Computed values

| Crystal | Symmetry | Case | Functional | Remark | Result |
|---|---|---|---|---|---|
| SbFeO$_{3}$ | R3m | [0001] axis strained by +1.5%, remaining dimensions unchanged | PBE | - | hole mass (harmonic mean over directions) 1.599 m_e; largest spin moment on one atom 3.747 μB; energy relative to the unstrained cell 0.750 meV/atom; uniaxial stress, positive in tension 1.495 GPa |
| In$_{3}$As$_{2}$Sb | Cm | Cm ordering, 44% unlike pairs | r²SCAN | - | lattice constant a 22.98 Å; lattice constant b 4.434 Å; lattice constant c 7.671 Å; density 5.550 g/cm³; mean distance to the nearest neighbour 2.675 Å; β of the conventional cell 109.4 ° |
| Cu$_{10}$HfCa | P6/mmm | - | PET-OMat-S (machine-learned potential) | without LO-TO splitting | highest zone-center phonon frequency 314 cm-1 |
| GaSe | - | atomically thin sheet | PBEsol | - | lowest optical phonon at the zone centre (negative if imaginary) 54.13 cm⁻¹ |
| RuCoTi2Si8 | P2/m | - | PET-OMat-S (machine-learned potential) | without LO-TO splitting | highest zone-center phonon frequency 417 cm-1 |
| HgCdAsCl | R3m | - | PET-MAD-S 1.6 (machine-learned potential) | without LO-TO splitting | highest zone-center phonon frequency 212 cm-1 |
| Mn2CuCoGe2 | P-6m2 | -0.8% axial strain in the [1-100] direction | PBE | - | mean transverse strain 0.254 % |
| aluminum chloride | R-3c | - | GLLB-SC | - | computed smallest direct gap 5.927 eV |
| MoVCl$_{6}$ | P$\bar{3}$1m | - | rVV10 | - | net magnetic moment 0.5 μB/atom |
| Au$_{2}$SiP$_{2}$ | Cmcm | - | PBEsol | doubtful: it includes the strain energy of another functional's geometry | formation energy 0.1 eV/atom |
| CsRbH2 | P4/mmm | - | PET-OMat-S (machine-learned potential) | without LO-TO splitting | highest zone-center phonon frequency 689 cm-1 |
| Ba2TiSnO6 | Amm2 | +0.8% uniaxial strain along [100] | PET-OMat-S (machine-learned potential) | - | energy relative to the unstrained cell 0.537 meV/atom; uniaxial stress, positive in tension 1.504 GPa |